## Rb–Pb pair (neutral atoms, isolated), collision: head-on, energy: CM frame, electronic state: lowest found
scalar-relativistic LDA results
remark: not checked against measurements
r_min(E = 300 eV): 0.980 Å
r_min(E = 1000 eV): 0.727 Å
r_min(E = 3000 eV): 0.527 Å

## Kr–Te pair (neutral atoms, isolated), collision: head-on, energy: CM frame, electronic state: lowest found
scalar-relativistic MP2 results
remark: not checked against measurements
r_min(E = 1000 eV): 0.690 Å
r_min(E = 3000 eV): 0.4835 Å

## an isolated pair of neutral Mn and Sb atoms, lowest electronic state found, head-on collision, by centre-of-mass energy
scalar-relativistic ωB97M-V results
remark: not checked against measurements
r_min(E = 1 eV): 2.057 Å
r_min(E = 3 eV): 1.903 Å
r_min(E = 10 eV): 1.666 Å
r_min(E = 30 eV): 1.409 Å
r_min(E = 100 eV): 1.120 Å
r_min(E = 300 eV): 0.859 Å

## isolated neutral Nb–Nb atom pair, collision: head-on, energy: CM frame, electronic state: lowest found
scalar-relativistic ωB97M-V results
remark: not checked against measurements
r_min(E = 1 eV): 1.653 Å
r_min(E = 3 eV): 1.600 Å
r_min(E = 10 eV): 1.489 Å
r_min(E = 30 eV): 1.333 Å
r_min(E = 100 eV): 1.116 Å
r_min(E = 300 eV): 0.903 Å

## an isolated pair of neutral Co and Pb atoms, lowest electronic state found, head-on collision, by centre-of-mass energy
scalar-relativistic PBE0 results
remark: not checked against measurements
r_min(E = 300 eV): 0.898 Å
r_min(E = 1000 eV): 0.664 Å
r_min(E = 3000 eV): 0.4862 Å

## Na–Mg pair (neutral atoms, isolated), collision: head-on, energy: CM frame, electronic state: lowest found
scalar-relativistic MP2 results
remark: not checked against measurements
r_min(E = 1 eV): 2.325 Å
r_min(E = 3 eV): 1.882 Å
r_min(E = 10 eV): 1.358 Å
r_min(E = 30 eV): 1.044 Å
r_min(E = 100 eV): 0.789 Å
r_min(E = 300 eV): 0.542 Å

## an isolated pair of neutral Ti and Sn atoms, lowest electronic state found, head-on collision, by centre-of-mass energy
scalar-relativistic PBE0 results
remark: not checked against measurements
r_min(E = 1 eV): 2.038 Å
r_min(E = 3 eV): 1.903 Å
r_min(E = 10 eV): 1.670 Å
r_min(E = 30 eV): 1.414 Å
r_min(E = 100 eV): 1.117 Å
r_min(E = 300 eV): 0.845 Å

## Ca–Nb pair (neutral atoms, isolated), collision: head-on, energy: CM frame, electronic state: lowest found
scalar-relativistic r²SCAN results
remark: not checked against measurements
r_min(E = 1 eV): 1.991 Å
r_min(E = 3 eV): 1.829 Å
r_min(E = 10 eV): 1.582 Å
r_min(E = 30 eV): 1.336 Å
r_min(E = 100 eV): 1.051 Å
r_min(E = 300 eV): 0.811 Å